Q: What does PET-MAD-S 1.6 (machine-learned potential) give for rhombohedral Al₅P₃As₂ in #160?
A: The G_H is 44.23 GPa, the E_VRH is 110.8 GPa, the elastic modulus C11 is 142.0 GPa, the elastic modulus C12 is 45.09 GPa, the elastic modulus C13 is 35.87 GPa and the elastic modulus C33 is 152.5 GPa.

Q: What does GGA-PBEsol give for tetragonal In₂SnS in #122?
A: The G_H is 16.08 GPa, the E_VRH is 42.83 GPa, the elastic modulus C11 is 53.24 GPa, the elastic modulus C12 is 37.36 GPa, the elastic modulus C13 is 35.50 GPa and the elastic modulus C33 is 58.77 GPa.

Q: What does PET-MAD-S 1.6+D3(BJ) (machine-learned potential) give for AlAsO4 in Cmmm?
A: The G_H is 162.6 GPa, the E_VRH is 395.9 GPa, the Hill-averaged Poisson ratio is 0.217, the longitudinal wave velocity of the polycrystalline aggregate is 9.334 km s⁻¹, the transverse elastic wave velocity in the polycrystal is 5.608 km s⁻¹ and the elastic Debye temperature θ_D is 891.8 K.

Q: What does PET-MAD-S 1.6 (machine-learned potential) give for tetragonal WRh₂Al₃ in #123?
A: The G_H is 98.62 GPa, the E_VRH is 252.3 GPa, the elastic modulus C11 is 319.1 GPa, the elastic modulus C12 is 127.2 GPa, the elastic modulus C13 is 138.9 GPa and the elastic modulus C33 is 269.9 GPa.

Q: What does PET-OMAD-S (machine-learned potential) give for tetragonal CaRu₂BGe₂ in #123?
A: The G_H is 89.26 GPa, the E_VRH is 220.8 GPa, the elastic modulus C11 is 350.2 GPa, the elastic modulus C12 is 75.52 GPa, the elastic modulus C13 is 47.27 GPa and the elastic modulus C33 is 244.2 GPa.

Q: What does PET-MAD-S 1.6 (machine-learned potential) give for Li2NaInI4 in P2/m?
A: The G_H is 9.33 GPa, the E_VRH is 23.91 GPa, the Hill-averaged Poisson ratio is 0.281, the longitudinal wave velocity of the polycrystalline aggregate is 2.678 km s⁻¹, the transverse elastic wave velocity in the polycrystal is 1.478 km s⁻¹ and the elastic Debye temperature θ_D is 154.4 K.

Task: estimate the MACE-MPA-0 (machine-learned potential) result for tetragonal Zr₃AgZn₂ in #123.
Answer: G_H 33.66 GPa, E_VRH 90.25 GPa, elastic modulus C11 115.1 GPa, elastic modulus C12 73.43 GPa, elastic modulus C13 89.51 GPa and elastic modulus C33 121.7 GPa

Q: What does GGA-PBEsol give for tetragonal TaIrGa₅ in #123?
A: The G_H is 35.79 GPa, the E_VRH is 98.91 GPa, the elastic modulus C11 is 170.6 GPa, the elastic modulus C12 is 118.6 GPa, the elastic modulus C13 is 118.2 GPa and the elastic modulus C33 is 214.4 GPa.